Simulation summary

According to r2SCAN+rVV10, a (100)-oriented tetragonal Mg4Cu3AgSb4 surface in I-4c2 (remark: may be polar) has a surface energy per unit area of 0.83 J m-2. At the r²SCAN level, ZrCoGe in P-62m shows a calculated band gap of 0.00 eV. According to r²SCAN, Mg3VO2N2 in R-3m has a spectral width of the transparent region above the lowest plasmon frequency of 0.29 eV, a photon-energy span of the hyperbolic band of 0.09 eV, a C* (CIE L*C*h) of 13, a L* colour parameter of 50, an a* (redness/greenness) of 2 and a yellowness (b*) of -13. According to r2SCAN+rVV10, from the Fermi surface, Ag2ZnGa in Pmm2 has an average plasma frequency of 7.94 eV. At the r²SCAN level, cubic RhAsSe in P213 shows an E_f of -0.66 eV/atom. At the HSE06, on the structure from r2SCAN level, rhombohedral GdAu3O6 in R-3 shows an ion-clamped dielectric constant from the HSE06 hybrid functional of 6.19. According to r²SCAN, rhombohedral tricalcium silicate has a shear modulus of elasticity of 54 GPa and a Young modulus of 139 GPa. In the lab, Ca3SiO5 (phase not stated) shows a Young's modulus of 135 GPa. At the GGA-PBEsol level, hexagonal Nb2SnB in P63/mmc shows an electrical resistivity of a square nanowire 8 nm wide at room temperature of 29.1 μΩ cm. At the r²SCAN level, tetragonal NaIrB in P4/nmm shows a cell volume per atom of 15.3 Å³/atom. At the r²SCAN level, a (10-12) slab of trigonal Rb2Mo3O9(SeO3) in P31c (remark: perhaps lowered by a distortion) shows a surface energy per unit area of 0.36 J m-2. According to r²SCAN, orthorhombic Ti3Ru2OsP3 in Amm2 has a room-temperature resistivity of 257.2 μΩ cm. According to HSE, tetragonal MgGa2GeN4 in I-42m has a calculated band gap of 3.43 eV. According to r2SCAN+rVV10, rhombohedral NaGaGeAs2 in R3m has an E_f of -0.40 eV/atom. At the r²SCAN level, the (10-10) surface of α-B2O3 in P3121 shows a surface energy per unit area of 0.63 J m-2. Experiment gives B2O3 (phase not stated) a mean surface energy of 0.096 J/m² (solid). At the GGA-PBEsol level, V2CrFe in Fm-3m shows a bulk modulus K of 255 GPa. At the HSE level, cubic LiHfPdIn in F-43m shows a calculated band gap of 0.78 eV.